Computed values

B4 zinc oxide, (Mg_Zn–V_Zn) defect complex, charge 0, spin 1, about C1 symmetry, nucleus: Zn with 4 O at 1.93 to 2.01 Å, 2.01 Å from the atom with the most spin; r2SCAN on HSE06 geometries (remark: the isotropic part lacks core polarization); isotropic hyperfine coupling constant of ⁶⁷Zn: -9.82 MHz; ⁶⁷Zn anisotropic hyperfine constant b (A∥ = a + 2b): 1.32 MHz